DFT-r2SCAN run on YSeO3F in P21/m, No. 11, +1.5% uniaxial strain along [100], other dimensions held finished: min. optical phonon freq. at Γ (imag. as negative) = 49.03 cm⁻¹, one-third of the trace of the high-frequency dielectric tensor = 2.795, long-wavelength index of refraction (isotropic average) = 1.672
DFT-r2SCAN run on Ca2Co3Cu in R-3m, on the lattice of Ca2Co3Au finished: average distance from each atom to its closest neighbor = 2.716 Å, average distance from the Cu site to its 12 nearest neighbors = 2.865 Å
DFT-r2SCAN run on Mg3HgSe4 in Cmmm, on the lattice of Mg3HgS4 finished: average distance from each atom to its closest neighbor = 2.616 Å, average distance from the Se site to its 6 nearest neighbors = 2.651 Å
HSE06+D3(BJ) run on MgV2F6 in C2/m, No. 12 (remark: not the ground state) finished: formation energy per atom = -3.19 eV per atom
rSCAN run on CoAl2 in I4/mmm, No. 139 finished: electronic density of states near the Fermi level (within about 0.2 eV) = 0.499 states/eV per atom, avg. Fermi velocity v_F = 3.127 10⁵ m/s
PBE0 run on LiFeF4 in Cmmm, No. 65 finished: atomic volume = 11.1 A^3/atom
DFT-PBEsol run on AgInSn in P63mc, No. 186 (remark: without LO-TO splitting) finished: ω_max(Γ) = 138 cm⁻¹
DFT-PBEsol run on Rb2SnCl4Br2 in I4/mmm, No. 139 (remark: without LO-TO splitting) finished: ω_max(Γ) = 292 cm⁻¹
DFT-PBEsol run on InGaAl2Sb4 in P-42m, No. 111 finished: min. optical phonon freq. at Γ (imag. as negative) = 41.64 cm⁻¹
GLLB-SC run on AgCu2PS4 in Pmn21 finished: calculated direct band gap = 2.676 eV
DFT-PBEsol run on CaLa2O4 in Fd-3m, No. 227 finished: static dielectric constant κ = 17.8
DFT-PBEsol run on Mg3V2O8 in R-3m finished: static dielectric constant κ = 9.1; vs lab value: Mg3V2O8 (Cmce): static permittivity 9.4 (ceramic, microwave frequency)